Relaxed structures from a DFT study of B on Mg's site next to Ti on Mg's site in MgO (Fm-3m)

They can include metastable forms, forms that only their symmetry keeps from distorting, and reference structures, such as a clean host or a free molecule. Many lattices were held, and may come from another functional. Learned potentials proposed many of the starting structures, and made any amorphous part.

A supercell with the defect (1 B, 37 Mg, 39 O and 1 Ti atoms, charge +1, net moment 2 μB), relaxed in r2SCAN:
78
Lattice="-6.3057 4.2038 -6.3057 4.2038 6.3057 -6.3057 6.3057 -4.2038 -6.3057" pbc="T T T"
Mg 2.093 4.228 -14.724
O 4.201 4.183 -14.72
Mg 6.292 4.212 -14.72
O 2.129 6.303 -14.708
Mg 4.203 4.199 -12.7
Mg -0.029 8.387 -12.667
O 0.004 2.141 -12.609
Mg 2.113 2.088 -12.622
O 4.199 2.128 -12.581
Mg 6.286 2.107 -12.586
O 8.371 2.096 -12.634
Mg -0.032 4.234 -12.632
O 2.12 4.204 -12.623
O 6.271 4.2 -12.576
O 0 6.305 -12.61
Mg 2.089 6.326 -12.638
O 4.211 6.287 -12.615
Mg 1.986 4.177 -10.634
O 0.008 0.019 -10.45
Mg 2.097 -0.021 -10.514
O 4.214 -0.021 -10.525
Mg 6.311 0.018 -10.504
O 8.394 0.005 -10.493
O -2.077 2.102 -10.516
Mg 0.002 2.088 -10.506
O 2.102 2.11 -10.519
O 6.286 2.122 -10.508
Mg 8.415 2.106 -10.487
Mg -2.108 4.212 -10.522
O 0 4.213 -10.493
O -2.111 6.291 -10.497
Mg -0.026 6.327 -10.531
O 2.106 6.295 -10.515
Mg -2.094 8.408 -10.488
O 0.015 8.401 -10.498
Mg 4.196 2.053 -10.446
Mg 6.349 4.2 -10.438
O 4.102 4.227 -10.256
B 3.664 4.665 -8.989
O 4.128 5.905 -8.567
O 2.4 4.25 -8.52
O 4.229 -2.113 -8.398
Mg 6.316 -1.997 -8.388
Mg 0.012 0.009 -8.408
O 2.099 -0.029 -8.401
Mg 4.206 -0.017 -8.404
O 6.318 0.014 -8.406
O 4.198 1.977 -8.412
Mg -2.072 2.089 -8.4
Mg 2.171 2.057 -8.419
O 0.055 2.151 -8.406
Mg 6.248 2.161 -8.407
Mg -4.174 4.123 -8.414
O -2.099 4.217 -8.404
Mg -0.09 4.213 -8.414
O 6.439 4.2 -8.408
O -4.238 6.263 -8.404
Mg -2.122 6.295 -8.416
O 0.003 6.29 -8.406
Mg 2.012 6.394 -8.405
Mg 4.202 2.147 -6.364
Ti 4.199 6.264 -6.351
Mg 4.193 -2.085 -6.28
Mg 2.12 -0.002 -6.31
O 4.197 -0.014 -6.293
O -2.062 2.102 -6.3
Mg 0.021 2.131 -6.327
O 2.1 2.12 -6.321
O -4.174 4.196 -6.313
Mg -2.098 4.194 -6.298
O 0.042 4.216 -6.339
Mg 2.152 4.192 -6.257
O 4.2 4.193 -6.194
Mg 0.015 0.097 -4.312
O 2.075 -0.011 -4.206
Mg -2.111 2.111 -4.229
O 0.007 2.1 -4.179
Mg 2.119 2.105 -4.197

A supercell with the defect (1 B, 37 Mg, 39 O and 1 Ti atoms, charge +1, net moment 2 μB), relaxed in HSE06:
78
Lattice="-6.3057 4.2038 -6.3057 4.2038 6.3057 -6.3057 6.3057 -4.2038 -6.3057" pbc="T T T"
Mg 2.092 4.229 -14.724
O 4.2 4.181 -14.721
Mg 6.291 4.212 -14.72
O 2.129 6.303 -14.707
Mg 4.203 4.198 -12.705
Mg -0.031 8.385 -12.667
O 0.004 2.135 -12.62
Mg 2.113 2.087 -12.623
O 4.199 2.129 -12.58
Mg 6.286 2.107 -12.585
O 8.37 2.097 -12.633
Mg -0.032 4.232 -12.634
O 2.122 4.203 -12.623
O 6.269 4.2 -12.576
O 0.001 6.302 -12.61
Mg 2.089 6.326 -12.638
O 4.212 6.286 -12.616
Mg 1.986 4.178 -10.635
Mg 2.096 -0.022 -10.514
O 4.214 -0.022 -10.526
Mg 6.31 0.019 -10.505
O 8.393 0.005 -10.491
O -2.076 2.102 -10.517
Mg 0.003 2.086 -10.508
O 2.103 2.111 -10.519
O 6.285 2.123 -10.508
Mg 8.415 2.105 -10.486
Mg -2.107 4.211 -10.523
O 0.001 4.211 -10.494
O -2.112 6.288 -10.496
Mg -0.027 6.326 -10.532
O 2.106 6.294 -10.515
Mg -2.094 8.406 -10.488
O 0.015 8.4 -10.497
O 0.009 0.018 -10.447
Mg 4.195 2.052 -10.443
Mg 6.35 4.201 -10.437
O 4.105 4.238 -10.244
B 3.661 4.685 -8.991
O 4.123 5.923 -8.566
O 2.41 4.259 -8.518
O 4.23 -2.114 -8.399
Mg 6.316 -1.995 -8.394
Mg 0.012 0.01 -8.409
O 2.098 -0.03 -8.401
Mg 4.206 -0.018 -8.404
O 6.318 0.014 -8.408
O 4.199 1.973 -8.412
Mg -2.072 2.088 -8.399
Mg 2.173 2.056 -8.419
O 0.056 2.153 -8.407
Mg 6.247 2.161 -8.407
Mg -4.17 4.122 -8.414
O -2.099 4.217 -8.404
Mg -0.093 4.213 -8.414
O 6.44 4.2 -8.407
O -4.241 6.259 -8.405
Mg -2.122 6.294 -8.416
O 0.001 6.289 -8.407
Mg 2.006 6.397 -8.403
Mg 4.202 2.146 -6.364
Mg 4.193 -2.087 -6.28
Mg 2.121 -0.003 -6.31
O 4.197 -0.016 -6.293
O -2.061 2.101 -6.3
Mg 0.022 2.132 -6.329
O 2.099 2.118 -6.322
O -4.176 4.196 -6.315
Mg -2.099 4.193 -6.298
O 0.043 4.217 -6.34
Mg 2.154 4.192 -6.255
Ti 4.198 6.259 -6.344
O 4.2 4.185 -6.188
Mg 0.016 0.101 -4.316
O 2.076 -0.011 -4.206
Mg -2.112 2.11 -4.23
O 0.007 2.101 -4.18
Mg 2.121 2.105 -4.198

A supercell with the defect (1 B, 37 Mg, 39 O and 1 Ti atoms, charge +1, net moment 2 μB), relaxed in PBEsol:
78
Lattice="-6.3057 4.2038 -6.3057 4.2038 6.3057 -6.3057 6.3057 -4.2038 -6.3057" pbc="T T T"
Mg 2.094 4.227 -14.725
O 4.202 4.189 -14.723
Mg 6.294 4.212 -14.72
O 2.132 6.303 -14.711
Mg 4.201 4.2 -12.693
Mg -0.024 8.392 -12.669
O 0.001 2.126 -12.598
Mg 2.11 2.089 -12.624
O 4.198 2.127 -12.583
Mg 6.287 2.108 -12.589
O 8.385 2.098 -12.632
Mg -0.032 4.237 -12.629
O 2.115 4.205 -12.625
O 6.271 4.201 -12.575
O 0 6.31 -12.609
Mg 2.091 6.327 -12.637
O 4.21 6.288 -12.611
Mg 1.989 4.18 -10.629
O 0.006 0.024 -10.479
Mg 2.096 -0.017 -10.518
O 4.213 -0.018 -10.527
Mg 6.311 0.018 -10.504
O 8.396 0.006 -10.497
O -2.079 2.105 -10.518
Mg 0.001 2.094 -10.506
O 2.1 2.108 -10.522
Mg 4.195 2.056 -10.452
O 6.288 2.121 -10.511
Mg 8.413 2.108 -10.491
Mg -2.111 4.214 -10.52
O -0.003 4.216 -10.495
O -2.111 6.3 -10.506
Mg -0.024 6.329 -10.528
O 2.113 6.294 -10.506
Mg -2.095 8.413 -10.494
O 0.012 8.403 -10.503
Mg 6.344 4.2 -10.438
O 4.099 4.213 -10.267
B 3.682 4.606 -8.962
O 2.379 4.229 -8.517
O 4.154 5.845 -8.522
O 4.222 -2.106 -8.399
Mg 6.316 -2.002 -8.383
Mg 0.011 0.01 -8.412
O 2.095 -0.025 -8.404
Mg 4.204 -0.013 -8.406
O 6.316 0.016 -8.404
O 4.197 1.991 -8.414
Mg -2.069 2.092 -8.403
O 0.053 2.147 -8.407
Mg 2.165 2.06 -8.421
Mg 6.251 2.163 -8.408
Mg -4.185 4.125 -8.411
O -2.099 4.221 -8.404
Mg -0.079 4.214 -8.415
O 6.445 4.197 -8.407
O -4.232 6.272 -8.405
Mg -2.121 6.298 -8.417
O 0.007 6.292 -8.405
Mg 2.029 6.388 -8.405
Mg 4.203 2.153 -6.366
Ti 4.195 6.269 -6.362
Mg 4.19 -2.083 -6.282
Mg 2.117 0 -6.309
O 4.196 -0.01 -6.295
O -2.064 2.105 -6.299
Mg 0.02 2.127 -6.322
O 2.102 2.122 -6.32
O -4.192 4.197 -6.313
Mg -2.097 4.197 -6.302
O 0.044 4.217 -6.338
Mg 2.147 4.195 -6.265
O 4.201 4.228 -6.214
Mg 0.011 0.081 -4.294
O 2.072 -0.01 -4.203
Mg -2.11 2.112 -4.225
O 0.006 2.096 -4.174
Mg 2.117 2.106 -4.197

A supercell with the defect (1 B, 37 Mg, 39 O and 1 Ti atoms, charge +1, net moment 2 μB), relaxed in RPBE:
78
Lattice="-6.3057 4.2038 -6.3057 4.2038 6.3057 -6.3057 6.3057 -4.2038 -6.3057" pbc="T T T"
Mg 2.093 4.225 -14.724
O 4.201 4.186 -14.721
Mg 6.293 4.211 -14.718
O 2.128 6.303 -14.71
Mg 4.201 4.2 -12.688
Mg -0.025 8.391 -12.667
O 0.002 2.138 -12.597
Mg 2.111 2.09 -12.622
O 4.199 2.127 -12.581
Mg 6.286 2.108 -12.589
O 8.375 2.097 -12.632
Mg -0.031 4.236 -12.63
O 2.118 4.205 -12.624
O 6.27 4.202 -12.574
O 0.002 6.307 -12.608
Mg 2.089 6.326 -12.637
O 4.209 6.287 -12.613
Mg 1.988 4.179 -10.63
O 0.006 0.022 -10.467
Mg 2.097 -0.017 -10.516
O 4.214 -0.019 -10.525
Mg 6.311 0.017 -10.503
O 8.397 0.005 -10.497
O -2.08 2.104 -10.517
Mg 0.001 2.093 -10.504
O 2.101 2.109 -10.52
Mg 4.196 2.056 -10.451
O 6.288 2.12 -10.511
Mg 8.412 2.107 -10.49
Mg -2.111 4.213 -10.519
O -0.003 4.216 -10.492
O -2.111 6.298 -10.505
Mg -0.024 6.328 -10.528
O 2.111 6.293 -10.509
Mg -2.095 8.412 -10.495
O 0.013 8.403 -10.503
Mg 6.342 4.201 -10.439
O 4.105 4.213 -10.27
B 3.679 4.622 -8.972
O 2.384 4.232 -8.513
O 4.15 5.868 -8.544
O 4.224 -2.108 -8.399
Mg 6.315 -2.01 -8.383
Mg 0.01 0.009 -8.409
O 2.097 -0.026 -8.403
Mg 4.206 -0.012 -8.405
O 6.317 0.015 -8.405
O 4.199 1.997 -8.413
Mg -2.072 2.092 -8.402
O 0.054 2.148 -8.406
Mg 2.166 2.06 -8.42
Mg 6.252 2.162 -8.408
Mg -4.183 4.128 -8.412
O -2.098 4.219 -8.404
Mg -0.076 4.214 -8.414
O 6.433 4.198 -8.407
O -4.235 6.267 -8.405
Mg -2.121 6.297 -8.416
O 0.006 6.291 -8.405
Mg 2.026 6.389 -8.405
Mg 4.204 2.149 -6.364
Ti 4.198 6.272 -6.363
Mg 4.189 -2.083 -6.282
Mg 2.118 0.001 -6.309
O 4.196 -0.008 -6.295
O -2.065 2.104 -6.299
Mg 0.019 2.126 -6.322
O 2.101 2.12 -6.32
O -4.18 4.198 -6.311
Mg -2.094 4.196 -6.301
O 0.045 4.216 -6.338
Mg 2.148 4.193 -6.266
O 4.202 4.212 -6.218
Mg 0.012 0.086 -4.301
O 2.073 -0.009 -4.204
Mg -2.111 2.111 -4.225
O 0.005 2.097 -4.175
Mg 2.118 2.106 -4.199
